r2SCAN+rVV10 with HSE06 band edges predicts that fcc Ag(100) on top of rhombohedral AgScO₂(01-12) (remark: this method failed a lab check: a barrier's change between two metals on one substrate) has a barrier height ΦBn of 1.45 eV and a barrier height ΦBp of 2.07 eV.
r2SCAN+rVV10 with HSE06 band edges predicts that Pm-3m NiAl(110) on R-3m RbLuO2(10-14), fit 3 (remark: this method failed a lab check: a barrier's change between two metals on one substrate) has a barrier height ΦBn of 2.57 eV and a barrier height ΦBp of 2.60 eV.
r2SCAN with HSE06 band edges gives ZrSi₂/AlGaAs₂(001) (remark: this method failed a lab check: a barrier's change between two contacts on one III–V crystal; this method failed a lab check: a barrier's change between two nitrides or other such compounds on Si or Ge) a barrier height ΦBn of 0.796 eV and a barrier height ΦBp of 0.943 eV.
r2SCAN+rVV10 with HSE06 band edges gives fcc Cu(100) on top of cubic SrTe(100) (remark: this method failed a lab check: a barrier's change between two metals on one substrate) a barrier height ΦBn of 0.580 eV and a barrier height ΦBp of 1.62 eV.
r2SCAN+rVV10 with HSE06 band edges predicts that P63/mmc TiSe(10-10) on Immm Rb2PtS2(011) (remark: this method failed a lab check: a barrier's change between two metals on one substrate) has a barrier height ΦBn of 1.81 eV and a barrier height ΦBp of 0.600 eV.
r2SCAN+rVV10 with HSE06 band edges gives In(101) on KCl(110) (rock salt structure) a barrier height ΦBn of 2.44 eV.
r2SCAN+rVV10 with HSE06 band edges predicts that fcc Ag(111) on top of trigonal AlPO₄(0001) (remark: this method failed a lab check: a barrier's change between two metals on one substrate) has a barrier height ΦBn of 3.53 eV and a barrier height ΦBp of 4.31 eV.
r2SCAN+rVV10 with HSE06 band edges gives cubic YPd₃(100) on top of trigonal CaZn₂P₂(0001) (remark: this method failed a lab check: a barrier's change between two metals on one substrate) a barrier height ΦBn of 1.01 eV and a barrier height ΦBp of 0.484 eV.
r2SCAN+rVV10 with HSE06 band edges gives monoclinic Nb₂Se₃(10-1) on top of rock-salt LiI(110) (remark: this method failed a lab check: a barrier's change between two metals on one substrate) a barrier height ΦBn of 3.37 eV and a barrier height ΦBp of 1.59 eV.
r2SCAN+rVV10 with HSE06 band edges gives fcc Pd(100) on top of cubic C(100), lattice match 4 (remark: this method failed a lab check: a barrier's change between two metals on one substrate) a barrier height ΦBn of 3.92 eV and a barrier height ΦBp of 1.38 eV. As measured, Pd on C (diamond) has a Schottky barrier for holes of -0.27 eV (hydrogen-terminated surface).
r2SCAN+rVV10 with HSE06 band edges predicts that hexagonal Tb(0001) on top of monoclinic Sc₂Si₂O₇(010), lattice match 2 (remark: this method failed a lab check: a barrier's change between two metals on one substrate; 4f levels left out) has a barrier height ΦBn of 1.18 eV and a barrier height ΦBp of 5.21 eV.
r2SCAN+rVV10 with HSE06 band edges gives cubic YMg(100) on top of cubic SrO(100), lattice match 2 (remark: this method failed a lab check: a barrier's change between two metals on one substrate) a barrier height ΦBn of 0.359 eV and a barrier height ΦBp of 4.42 eV.
r2SCAN+rVV10 with HSE06 band edges predicts that P21/m Pt6Si5(001) on P-421m AgYTe2(100) (remark: this method failed a lab check: a barrier's change between two metals on one substrate) has a barrier height ΦBn of 1.12 eV and a barrier height ΦBp of 0.317 eV.
r2SCAN+rVV10 with HSE06 band edges predicts that cubic TiN(100) on top of cubic antiperovskite Ca₃PN(100) (remark: this method failed a lab check: a barrier's change between two metals on one substrate) has a barrier height ΦBn of 0.613 eV and a barrier height ΦBp of 1.01 eV.
r2SCAN+rVV10 with HSE06 band edges gives hexagonal Nb₂AlC(0001) on top of monoclinic Nb₂O₅(100) (remark: this method failed a lab check: a barrier's change between two metals on one substrate) a barrier height ΦBn of 0.698 eV and a barrier height ΦBp of 3.41 eV.
r2SCAN+rVV10 with HSE06 band edges predicts that P4/mmm MnIr(110) on R-3m RbNdO2(10-14) (remark: this method failed a lab check: a barrier's change between two metals on one substrate; 4f levels left out) has a barrier height ΦBn of 1.87 eV and a barrier height ΦBp of 2.92 eV.
r2SCAN+rVV10 with HSE06 band edges predicts that orthorhombic Nb₂C(100) on top of trigonal MgAl₂C₂(10-11) (remark: this method failed a lab check: a barrier's change between two metals on one substrate) has a barrier height ΦBn of 1.38 eV and a barrier height ΦBp of 1.15 eV.
r2SCAN+rVV10 with HSE06 band edges predicts that tetragonal TiAl₃(001) on top of tetragonal AlInAs₂(001) [zincblende (100)] (remark: this method failed a lab check: a barrier's change between two metals on one substrate) has a barrier height ΦBn of 0.622 eV and a barrier height ΦBp of 0.776 eV.
r2SCAN+rVV10 with HSE06 band edges predicts that Ni(111)/ML InSe (remark: this method failed a lab check: a barrier's change between two contacts, against spectra) has a barrier height ΦBn of 0.385 eV and a barrier height ΦBp of 2.03 eV.
r2SCAN+rVV10 with HSE06 band edges predicts that Fm-3m Cu(100) on R-3m CaGa2As2(10-14) (remark: this method failed a lab check: a barrier's change between two metals on one substrate) has a barrier height ΦBn of 0.745 eV and a barrier height ΦBp of -0.342 eV.
r2SCAN+rVV10 with HSE06 band edges predicts that A15 Nb₃Au(111) on top of zircon-type TbVO₄(100) (remark: this method failed a lab check: a barrier's change between two metals on one substrate; 4f levels left out) has a barrier height ΦBn of 0.403 eV and a barrier height ΦBp of 4.05 eV.
r2SCAN+rVV10 with HSE06 band edges predicts that orthorhombic Ti₉Se₂(010) on top of cubic SrSe(100) (remark: this method failed a lab check: a barrier's change between two metals on one substrate) has a barrier height ΦBn of 0.595 eV and a barrier height ΦBp of 2.35 eV.
r2SCAN+rVV10 with HSE06 band edges predicts that trigonal Ni₂In₃(01-11) on top of InSe(0001) [P6₃/mmc] (remark: this method failed a lab check: a barrier's change between two metals on one substrate) has a barrier height ΦBn of -0.174 eV and a barrier height ΦBp of 1.30 eV.
r2SCAN with HSE06 band edges gives Mg/InAlP₂(001) (remark: this method failed a lab check: a barrier's change between two contacts on one III–V crystal; this method failed a lab check: a barrier's change between two nitrides or other such compounds on Si or Ge) a barrier height ΦBn of 0.944 eV and a barrier height ΦBp of 1.29 eV.